Calculations on Si₅C₄Ge [I-4, #82] (-0.5% biaxial strain in the (001) plane) with GGA-PBE (remark: without LO-TO splitting) yield a maximum zone-center phonon frequency (no LO-TO splitting) of 760 cm^-1. Calculations on InGaP₂ [P3m1, #156] (P3m1 order with 25% unlike pairs) with DFT-LDA yield a unit-cell edge length a of 3.948 Å, a lattice parameter c of 13.08 Å, a ρ of 4.639 g/cm³ and an average nearest-neighbour interatomic distance of 2.397 Å. With GGA-PBEsol, we obtain for MnZnAl4Te8 [C2] (-0.5% biaxial strain in the (001) plane) a largest single-site spin moment (m_max) of 4.084 μ_B, a strain energy E_s of 0.253 meV per atom and an average of the two in-plane principal stresses (tension taken as positive) of -0.271 GPa. With GFN1-xTB (tight binding), we obtain for Al₂PAs [Ima2, #46] a bulk modulus K of 69 GPa. With GGA-PBE, we obtain for SnSiO₄ [F222, #22] (-2% biaxial strain in the (001) plane) a unit-cell edge length a of 5.076 Å, a unit-cell edge length b of 9.964 Å, a lattice parameter c of 16.66 Å, a ρ of 3.322 g/cm³, an average nearest-neighbour interatomic distance of 1.733 Å and a shortest O–neighbor distance in the first coordination shell of 1.621 Å. Calculations on HfTiWC [P-6m2, #187] with GGA-PBE yield an electronic DOS in a window of about ±0.2 eV centered on the Fermi energy of 0.966 states/eV per atom. With r²SCAN, we obtain for chalcopyrite CuGaSe₂ (remark: doubtful: it includes the strain energy of another functional's geometry) a formation enthalpy of -0.58 eV atom⁻¹. Experimentally, it has a formation enthalpy of -316.6 kJ/mol. With GGA-PBEsol, we obtain for Mn₂CoNi [P2/m, #10] (-2.4% biaxial strain in the (001) plane) a unit-cell edge length a of 4.085 Å, a unit-cell edge length b of 2.364 Å, a lattice parameter c of 4.282 Å, a ρ of 9.635 g/cm³, an average nearest-neighbour interatomic distance of 2.360 Å and a shortest Co–neighbor distance in the first coordination shell of 2.360 Å. With PET-OMat-S (machine-learned potential), we obtain for PtHg₂ [Fm-3m, #225] a lowest optical phonon frequency at Γ (imaginary shown as negative) of 79.93 cm^-1. Calculations on BaPbF₂Cl₂ [R-3m, #166] with GGA-PBE yield an electron band mass of 1.00 mₑ. Calculations on Eu₂HgIn [Fm-3m, #225] with GGA-PBE (remark: doubtful) yield an electronic DOS in a window of about ±0.2 eV centered on the Fermi energy of 1.559 states/eV per atom and a spin polarisation of the electronic states near the Fermi level of 55.00 %. With r2SCAN+D3(BJ), we obtain for a two-dimensional (2D) nanosheet of Ga₄SeS₃ (+1.6% uniaxial strain in its plane, at right angles to a shortest lattice vector) a theoretical E_gap of 2.66 eV.